{"formula": "YScSe2", "sg": "R-3m", "case": "no spin", "xc": "DFT (r2SCAN)", "E_form [eV/atom]": -1.9}
{"formula": "PdClF", "sg": "Pc", "xc": "r2SCAN+rVV10", "E_form [eV/atom]": -1.0}
{"formula": "LaCo", "sg": "R-3m", "xc": "DFT (r2SCAN)", "E_form [eV/atom]": 0.2}
{"formula": "Ag2HgSnSe4", "sg": "Pc", "xc": "r2SCAN+rVV10", "E_form [eV/atom]": -0.3}
{"formula": "GdLu3S6", "sg": "P2_1/m", "xc": "r2SCAN+rVV10", "E_form [eV/atom]": -2.4}
{"formula": "Y7CoI12", "sg": "R-3", "xc": "r2SCAN+U+rVV10", "E_form [eV/atom]": -1.3}
{"formula": "CsMnCrSe2", "sg": "P4_2/mmc", "xc": "DFT (r2SCAN)", "E_form [eV/atom]": -1.0}
{"formula": "ThFe8Al4", "sg": "I4/mmm", "xc": "DFT-PBE", "E_form [eV/atom]": -0.2}
{"formula": "B2AsN", "sg": "I-42d", "xc": "DFT (r2SCAN)", "E_form [eV/atom]": -0.2}
{"formula": "Ba2TeF2", "sg": "P4/mmm", "xc": "r2SCAN+rVV10", "E_form [eV/atom]": -3.4}
{"formula": "BaErCuS3", "sg": "Cmcm", "xc": "DFT (r2SCAN)", "E_form [eV/atom]": -2.0}
{"formula": "Nb2Ni21B6", "sg": "Fm-3m", "xc": "DFT (r2SCAN)", "E_form [eV/atom]": -0.3}
{"formula": "Zr2Rh2PbBi", "sg": "P-4m2", "xc": "DFT (r2SCAN)", "E_form [eV/atom]": -0.7}
{"formula": "Li2MnI6", "sg": "R-3", "xc": "r2SCAN+rVV10", "E_form [eV/atom]": -0.8}
{"formula": "rock-salt NaCl", "sg": "Fm-3m", "xc": "r2SCAN+rVV10", "E_form [eV/atom]": -2.1, "lab value": "formation enthalpy -411.15 kJ/mol (halite, 298 K)"}
{"formula": "AgF4", "sg": "Cmc21", "xc": "DFT-PBE", "E_form [eV/atom]": -0.8}
{"formula": "CsCo2(PO4)2", "sg": "I-4", "xc": "DFT (r2SCAN)", "E_form [eV/atom]": -2.0}
{"formula": "AlSb2Te2Cl4", "sg": "P-1", "xc": "r2SCAN+rVV10", "E_form [eV/atom]": -1.0}
{"formula": "tetragonal cerium niobate", "xc": "DFT-PBE", "E_form [eV/atom]": -3.1}
{"formula": "molybdenum disulfide", "sg": "P6_3/mmc", "xc": "DFT-PBE", "E_form [eV/atom]": -0.9, "lab value": "MoS2 (2H, P63/mmc): formation enthalpy -276.14 kJ/mol (298 K)"}
{"formula": "Mn2FeTaO6", "sg": "P1", "xc": "DFT (r2SCAN)", "E_form [eV/atom]": -2.3}
{"formula": "B3AsS2", "sg": "R3m", "xc": "DFT (r2SCAN)", "E_form [eV/atom]": -0.2}
{"formula": "Rb2Li2SiO4", "sg": "P-1", "xc": "DFT (r2SCAN)", "E_form [eV/atom]": -2.4}
{"formula": "Li2FePdO4", "sg": "P-1", "xc": "DFT (r2SCAN)", "E_form [eV/atom]": -1.5}
{"formula": "KLuTe2", "sg": "R-3m", "xc": "r2SCAN+rVV10", "E_form [eV/atom]": -1.6}
{"formula": "Ta2B", "sg": "I4/mcm", "xc": "DFT (r2SCAN)", "E_form [eV/atom]": -0.6}
{"formula": "Cs2Zn3PbSb4", "sg": "C222", "xc": "DFT (r2SCAN)", "E_form [eV/atom]": -0.3}
{"formula": "Sr2CrO3", "sg": "Immm", "xc": "DFT (r2SCAN)", "E_form [eV/atom]": -2.7}
{"formula": "In17Mo4S32", "sg": "R3m", "xc": "DFT (r2SCAN)", "E_form [eV/atom]": -0.8}
{"formula": "MoOs5Si4", "sg": "P4/mmm", "xc": "DFT (r2SCAN)", "E_form [eV/atom]": -0.3}
{"formula": "CsNbI3", "sg": "P-6m2", "xc": "r2SCAN+rVV10", "E_form [eV/atom]": -1.0}
{"formula": "CsAgF3", "sg": "Pm-3m", "xc": "DFT (r2SCAN)", "E_form [eV/atom]": -2.1}